monoclinic HfO2 in P21/c, Sc on Hf's site next to Sn on Hf's site, charge 0, spin 1/2, about C1 symmetry, nucleus: Sc with 7 O at 2.05 to 2.34 Å, part of the defect, 2.19 Å from the atom with the most spin | PBEsol on HSE06 geometries (remark: transition-metal guests' couplings missed their lab check) | a_iso(⁴⁵Sc) -8.31 MHz | b(⁴⁵Sc) (where A_∥ = a + 2b) -0.24 MHz
monoclinic ZrO2 in P21/c, No. 14, pair made of a Sc atom occupying a Zr lattice site and an Y atom occupying a Zr lattice site, charge -1, spin 1/2, about C1 symmetry, nucleus: Sc with 7 O at 2.08 to 2.28 Å, part of the defect, 2.15 Å from the atom with the most spin | r2SCAN on HSE06 geometries (remark: transition-metal guests' couplings missed their lab check; this charge is never the stable one) | a_iso(⁴⁵Sc) -15.7 MHz | b(⁴⁵Sc) (where A_∥ = a + 2b) 0.30 MHz
zircon-type HfSiO4, Sc atom occupying a Hf lattice site, charge 0, spin 1/2, about C1 symmetry, nucleus: Sc with 8 O at 2.08 to 2.71 Å, part of the defect, 2.71 Å from the atom with the most spin | PBEsol on HSE06 geometries (remark: transition-metal guests' couplings missed their lab check; a lower, rearranged state exists) | a_iso(⁴⁵Sc) -3.84 MHz | b(⁴⁵Sc) (where A_∥ = a + 2b) 0.73 MHz
Mg1 O1, pair made of an Al atom occupying a Mg lattice site and a Sc atom occupying a Mg lattice site, charge +1, spin 1/2, about C2v symmetry, nucleus: Sc with 6 O at 2.13 to 2.20 Å, part of the defect and with the most spin | hybrid DFT (HSE06) (remark: transition-metal guests' couplings missed their lab check; the orbital term is left out, and may be large) | a_iso(⁴⁵Sc) -58.5 MHz | b(⁴⁵Sc) (where A_∥ = a + 2b) -35.6 MHz
Ga1 N1, pair made of a Sc atom occupying a Ga lattice site and the Ga vacancy, charge -1, spin 1, about Cs symmetry, nucleus: Sc with 4 N at 1.97 to 2.16 Å, part of the defect, 4.56 Å from the atom with the most spin | PBEsol on HSE06 geometries (remark: transition-metal guests' couplings missed their lab check) | a_iso(⁴⁵Sc) -1.19 MHz | b(⁴⁵Sc) (where A_∥ = a + 2b) 1.93 MHz
4H-SiC, pair made of a Be atom occupying a Si lattice site and a Sc atom occupying a Si lattice site, 4H polytype, charge -2, spin 1/2, on the hexagonal site of Si and the quasi-cubic site of Si, about Cs symmetry, nucleus: Sc with 5 C at 2.10 to 2.79 Å, part of the defect, 2.11 Å from the atom with the most spin | hybrid DFT (HSE06) (remark: transition-metal guests' couplings missed their lab check) | a_iso(⁴⁵Sc) 98.0 MHz | b(⁴⁵Sc) (where A_∥ = a + 2b) 32.2 MHz
Hf1 O4 Zr1 in Pc, No. 7, pair made of a Sc atom occupying a Hf lattice site and a Si atom occupying a Hf lattice site, polar orthorhombic phase, Hf and Zr in alternate (001) planes, charge 0, spin 1/2, about C1 symmetry, nucleus: Sc with 7 O at 2.04 to 2.80 Å, part of the defect, 2.8 Å from the atom with the most spin | PBEsol on HSE06 geometries (remark: transition-metal guests' couplings missed their lab check; a lower, rearranged state exists) | a_iso(⁴⁵Sc) -2.80 MHz | b(⁴⁵Sc) (where A_∥ = a + 2b) 0.61 MHz